Q: What does MGGAC give for CaMoAsO$_6$ (space group P312, #149) (on the lattice of BaMoAsO6)?
A: The density of states within about 0.2 eV of the Fermi level is 0.321 states/eV per atom.

Task: estimate the AM05 result for Ta$_2$Mo$_3$N$_5$ (space group P$\bar{6}$m2, #187).
Answer: calculated band gap 0.00 eV

Q: What does hybrid DFT (HSE06) give for AuGaSe2 (space group I-42d) (on the lattice of AgGaSe2)?
A: The calculated smallest direct gap is 0.219 eV.

Q: What does DFT (PBEsol) give for TaNbAs$_2$ (space group Pc, #7)?
A: The volume is 17.1 Å³ per atom.

Q: What does r2SCAN+D3(BJ) give for TiPtS$_3$Se (space group P3m1, #156) (-1.6% biaxial strain in the (0001) plane)?
A: The lattice constant a is 3.467 Å, the lattice constant c is 11.28 Å, the density is 5.915 g/cm³, the mean distance to the nearest neighbour is 2.419 Å, the shortest distance from Pt to its first shell of neighbours is 2.379 Å and the longest distance from Pt to its first shell of neighbours is 2.463 Å.

Q: What does DFT (PBEsol) give for Al$_4$PAs$_3$ (space group Pmm2, #25)?
A: The static permittivity is 11.3.

Q: What does DFT (r2SCAN) give for CoAl4 (space group I4/mmm)?
A: The lattice constant a is 2.754 Å, the lattice constant c is 18.67 Å, the density is 3.914 g/cm³, the mean distance to the nearest neighbour is 2.572 Å, the shortest distance from Al to its first shell of neighbours is 2.451 Å and the longest distance from Al to its first shell of neighbours is 2.977 Å.

Q: What does HISS+SOC give for WPt$_2$Cu (space group P4/mmm, #123) (+1.5% biaxial strain in the (100) plane)?
A: The volume is 14.5 Å³ per atom.

Task: estimate the DFT (PBEsol) result for WPt$_2$Al (space group P4/mmm, #123).
Answer: bulk modulus 259 GPa

Q: What does DFT (r2SCAN) give for K$_4$Na$_2$AsP (space group P$\bar{6}$m2, #187)?
A: The energy of formation is -0.46 eV per atom.

Q: What does TM give for Mg$_3$MoP$_4$ (space group Pmn2$_1$, #31) (+1% uniaxial strain along [100], other dimensions held)?
A: The energy relative to the unstrained cell is 0.529 meV/atom and the uniaxial stress, positive in tension is 0.797 GPa.

Q: What does DFT (PBEsol) give for AlCoRhNi (space group Pmmm, #47)?
A: The volume is 11.9 Å³ per atom.